Calculated properties

## TlCrF4 [C2/c]
r2SCAN+U results
modulus of elasticity in shear: 22.3 GPa
Young's modulus of elasticity: 57.5 GPa
Poisson's ratio (μ): 0.29
crystal density: 6.30 g/cm3
incompressibility K: 45.1 GPa
A^U: 3.6

## RbTeF6 [R-3m]
r²SCAN results
principal EFG component Vzz at the Rb site: 2.92 ×10²¹ V/m²
ηQ(Rb): 0.00
Rb quadrupolar coupling constant CQ (absolute value): 9.43 MHz
highest zero-field quadrupole resonance frequency of the Rb nuclei: 4.71 MHz
principal EFG component Vzz at the Te site: -1.53 ×10²¹ V/m²
ηQ(Te): 0.00

## intermetallic YPb2 [Cmcm]
r²SCAN results
CIE 1976 lightness: 80
a* (CIELAB colour): 1
CIE b*: 2
CIELAB chroma C*: 2

## Bi2InS4F [C2/m]
HSE06 results
calculated band gap: 2.52 eV

## Ba2Si3O8 [P21]
r²SCAN results
incompressibility: 63 GPa

## Hf3Ni2Pd2As4 (hafnium nickel palladium arsenide) [Pm]
r²SCAN results
heat of formation: -0.83 eV atom⁻¹

## ordered Cs0.5Na0.5InI2 [P2/m]
r2SCAN+rVV10 results
mh at 4° to [100]: 1.0 m_0
mh* (∥ b): 1.6 m_0
m* of holes at 4° from the normal to (001): 1.7 m_0

## Mn8O21 (manganese oxide) [P-1]
r2SCAN+U shifted to the HSE06 gap results
long-wavelength limit of the optical refractive index n∞: 2.62
electronic dielectric constant: 6.86
refractive index n (λ = 589 nm): 2.54
long-wavelength birefringence: 0.337
optical birefringence at 589 nm: 1.221
lowest photon energy with direct absorption coefficient α_dir ≥ 1 μm⁻¹: 1.55 eV

## Rb2BaPa2S7 (rubidium barium protactinium sulfide) [I4/mmm]
HSE06 results
calculated Eg^dir: 2.49 eV
calculated band gap with SOC: 2.04 eV
calculated lowest direct bandgap including spin-orbit interaction: 2.30 eV

## Sn3Sb2Se [P21/c]
r2SCAN+rVV10 results
5s orbital population per Sn atom (occupied states): 1.7
occupied Sn 5s band center relative to the Fermi level: -6.74 eV
5p orbital population per Sn atom (occupied states): 2.2
5s orbital population per Sb atom (occupied states): 1.6
occupied Sb 5s band center relative to the Fermi level: -9.38 eV
5p orbital population per Sb atom (occupied states): 3.4

## ordered LaTe0.5Se0.125S0.375 [R-3m]
r2SCAN+rVV10 results
modulus of elasticity in shear: 34.5 GPa
Young's modulus of elasticity: 88.8 GPa
Poisson's ratio (μ): 0.29
crystal density: 6.27 g/cm3
incompressibility K: 69.6 GPa
A^U: 2.6

## intermetallic MgZr3Ru2 [P4/mmm]
r²SCAN results
heat of formation: -0.42 eV atom⁻¹

## La3Zn4Ge4 (lanthanum zinc germanide) [Immm]
r²SCAN results
mean Bader basin volume V_Bader of La: 23.3 Å³
mean Bader basin volume V_Bader of Zn: 17.4 Å³
mean Bader basin volume V_Bader of Ge: 23.8 Å³

## NH4VO(PO4)·H2O [P2_1]
r2SCAN+U+rVV10 results
principal EFG component Vzz at the N site: 1.47 ×10²¹ V/m²
ηQ(N): 0.39
N quadrupolar coupling constant CQ (absolute value): 0.725 MHz
highest zero-field quadrupole resonance frequency of the N nuclei: 0.615 MHz
principal EFG component Vzz at the V site: 6.49 ×10²¹ V/m²
ηQ(V): 0.34

## intermetallic V5Mo6Mn [Immm]
r²SCAN results
3d orbital population per V atom (occupied states): 3.9
occupied V 3d band center relative to the Fermi level: -1.76 eV
4d orbital population per Mo atom (occupied states): 5.3
occupied Mo 4d band center relative to the Fermi level: -2.38 eV
3d orbital population per Mn atom (occupied states): 5.8
occupied Mn 3d band center relative to the Fermi level: -2.11 eV

## Y6Rh2C (yttrium rhodium carbide) [P2_1/c]
r²SCAN results
4d orbital population per Y atom (occupied states): 1.9
occupied Y 4d band center relative to the Fermi level: -1.83 eV
4d orbital population per Rh atom (occupied states): 8.4
occupied Rh 4d band center relative to the Fermi level: -2.51 eV
2p orbital population per C atom (occupied states): 3.4
occupied C 2p band center relative to the Fermi level: -2.15 eV

## intermetallic ScHfZn2 [P4/mmm]
r²SCAN results
Hf quadrupolar coupling constant CQ (absolute value): 470 MHz
highest zero-field quadrupole resonance frequency of the Hf nuclei: 101 MHz
principal EFG component Vzz at the Zn site: -0.29 ×10²¹ V/m²
ηQ(Zn): 0.00
Zn quadrupolar coupling constant CQ (absolute value): 0.856 MHz
highest zero-field quadrupole resonance frequency of the Zn nuclei: 0.257 MHz

## La6RhGe2S14 [P1]
HSE06 results
largest magnitude of the magnetisation integrated over one Rh-centred atomic sphere: 0.68 Bohr magnetons

## Cu5Si2 (copper silicide) [Cmcm]
r²SCAN results
ε2 at 0.5 eV excluding the intraband (Drude) term: 108
ε2 at 0.75 eV excluding the intraband (Drude) term: 45
ε2 at 1 eV excluding the intraband (Drude) term: 19
ε2 at 1.25 eV excluding the intraband (Drude) term: 12
ε2 at 1.5 eV excluding the intraband (Drude) term: 7.2
ε2 at 2 eV excluding the intraband (Drude) term: 4.0

## intermetallic Zr2In3 [P4/m]
r²SCAN results
real part of the dielectric constant at a wavelength of 633 nm: 4.5
imaginary relative permittivity (2nk) at 633 nm: 21

## intermetallic Sr2MgAg3Sn4 [P-4m2]
r²SCAN results
4d orbital population per Ag atom (occupied states): 9.8
occupied Ag 4d band center relative to the Fermi level: -5.04 eV
5s orbital population per Sn atom (occupied states): 1.6
occupied Sn 5s band center relative to the Fermi level: -7.19 eV
5p orbital population per Sn atom (occupied states): 3.5
occupied Sn 5p band center relative to the Fermi level: -2.22 eV

## Pd6Zn2Si (palladium zinc silicide) [P-62m]
r²SCAN results
intensity reflection coefficient at 450 nm: 51 %
intensity reflection coefficient at 550 nm: 61 %
intensity reflection coefficient at 633 nm: 65 %
intensity reflection coefficient at 650 nm: 65 %

## intermetallic RhInBi [F-43m]
r²SCAN results
modulus of elasticity in shear: 28.8 GPa
Young's modulus of elasticity: 78.8 GPa
Poisson's ratio (μ): 0.37
crystal density: 10.4 g/cm3
incompressibility K: 99.3 GPa
A^U: 0.14

## YZr9O20 [P1]
r2SCAN shifted to the HSE06 gap results
refractive index at 589 nm at 27° to the c axis: 2.26
refractive index at 589 nm in a direction 51° from the a axis: 2.30
refractive index at 589 nm in a direction 39° from the a axis: 2.57